Sn2Ni4SeS5 (Cm)
functional: SevenNet-l3i5 (machine-learned potential)
remark: doubtful: it relaxed to a cell whose proportions differ from the given one's by over 8%
bulk modulus K: 46 GPa

Ag$_{8}$Cu (R$\bar{3}$, #148)
functional: DFT-PBEsol
bulk modulus K: 123 GPa

GeY$_{2}$Zn (C2/m, #12)
functional: DFT-PBEsol
bulk modulus K: 74 GPa

H$_{4}$PdRb$_{2}$ (P4$_{2}$/mnm, #136)
functional: DFT-PBEsol
bulk modulus K: 15 GPa

GaHf$_{3}$Sb$_{2}$Zr$_{3}$ (P$\bar{6}$2m, #189)
functional: PET-OMat-S (machine-learned potential)
bulk modulus K: 114 GPa

Al$_{2}$InP$_{3}$ (Cc, #9)
functional: DFT-PBEsol
bulk modulus K: 80 GPa

anti-CdI2-type ditantalum carbide
functional: DFT-PBEsol
bulk modulus K: 272 GPa

AlKSeTe (I2$_{1}$2$_{1}$2$_{1}$, #24)
functional: DFT-r2SCAN
bulk modulus K: 25 GPa

BaO$_{8}$TiV$_{2}$ (C2/m, #12)
functional: DFT-r2SCAN
bulk modulus K: 55 GPa

Fe6Ni8AlGa (Cmmm)
functional: DFT-r2SCAN
bulk modulus K: 185 GPa

CoPtW (Imm2, #44)
functional: DFT-PBEsol
bulk modulus K: 309 GPa

ordered Cd$_{0.6}$Zn$_{0.4}$Se (Cm, #8)
functional: DFT-HSE06
bulk modulus K: 54 GPa

AuNVZr$_{2}$ (P4/mmm, #123)
functional: SevenNet-l3i5 (machine-learned potential)
bulk modulus K: 141 GPa

C$_{2}$Sb$_{2}$Ti$_{3}$V (P3m1, #156)
functional: PET-OMAD-S (machine-learned potential)
bulk modulus K: 150 GPa

GeHfN$_{2}$O (Cc, #9)
functional: DFT-PBEsol
remark: doubtful: two programs disagree under PBEsol
bulk modulus K: 81 GPa

AlRbS$_{2}$ (C2/c, #15)
functional: DFT-PBEsol
bulk modulus K: 17 GPa

CIrV$_{2}$ (R3m, #160)
functional: SevenNet-0 (machine-learned potential)
bulk modulus K: 299 GPa

Al$_{10}$CuNi$_{8}$Rh (I4/mmm, #139)
functional: MACE-MPA-0 (machine-learned potential)
bulk modulus K: 171 GPa

GeO$_{8}$Si$_{2}$Sn (P1, #1)
functional: SevenNet-0 (machine-learned potential)
bulk modulus K: 22 GPa

KInCl3 (R3)
functional: SevenNet-l3i5 (machine-learned potential)
bulk modulus K: 13 GPa

La3AlO (Pm-3m)
functional: DFT-r2SCAN
bulk modulus K: 71 GPa

La2Rh2Au (P2/m)
functional: DFT-PBEsol
bulk modulus K: 91 GPa

HfRb$_{4}$Te$_{4}$ (I$\bar{4}$2m, #121)
functional: PET-MAD-S 1.6 (machine-learned potential)
bulk modulus K: 14 GPa

Zr8Si (I4/mmm)
functional: PET-OMat-S (machine-learned potential)
bulk modulus K: 95 GPa